First-principles data

crystal  space group  theory  result
Bi2SiO5  Cmc21  DFT-r2SCAN  energy of formation -1.99 eV/atom
Pa3Ge  Pm-3m  DFT-r2SCAN  net moment 0.00 μB/atom
NaMo₃Si₆N₁₂  P6̄2m  r²SCAN+rVV10, for its lowest face  surface energy 0.16 J/m²; work function 3.27 eV
CaAlSbTe  P6₃mc  r²SCAN+rVV10  net moment 0.00 μB/atom